Computed values

We ran hybrid DFT (HSE06) on tetragonal Mo3Al2Cu3 (space group P-4m2, No. 115) and found that its ΔEf is 0.10 eV/atom.

We ran hybrid DFT (HSE06) on hexagonal Ti2AgNiAl2 (space group P-6m2, No. 187) (remark: doubtful: it includes the strain energy of another functional's geometry) and found that its ΔEf is -0.28 eV/atom.

When orthorhombic Hf3Rh6ZnGa2 (space group Immm, No. 71) is calculated with vdW-DF-C09 (remark: doubtful: it includes the strain energy of another functional's geometry), the ΔEf is -0.88 eV/atom.

We ran vdW-DF-cx on monoclinic Hg2Ag3 (space group C2/m, No. 12) and found that its ΔEf is -0.21 eV/atom.